DFT results

## gas-phase insertion reaction of GeH2 with Al(CH3)2Cl giving Al(GeH2Cl)(CH3)2
ωB97M-V//ωB97X-D3(BJ) results
remark: the bond is only partly broken in the product
enthalpy of reaction at 298 K: -104.0 kJ mol⁻¹
reaction free energy ΔG at 100 °C and 1 bar: -44.1 kJ mol⁻¹
reaction free energy ΔG at 200 °C and 1 bar: -28.2 kJ mol⁻¹
reaction free energy ΔG at 300 °C and 1 bar: -12.6 kJ mol⁻¹
reaction free energy ΔG at 400 °C and 1 bar: 2.8 kJ mol⁻¹